DFT results

LAK on r2SCAN geometries run on amorphous InGaZnO4 (cooled at 3 K/ps), Ga atom (bonded to 5 O; 3.50 Å from the defect) at an O vacancy (charge 0; the missing O was bonded to 1 In, 1 Ga and 1 Zn; nearest metals Ga at 1.5 Å, Zn at 1.8 Å, In at 1.8 Å, In at 3.4 Å and Zn at 3.4 Å) (remark: such values missed their lab check; a learned potential made the glass) finished: ⁷¹Ga quadrupole coupling constant (C_Q) = 22.0 MHz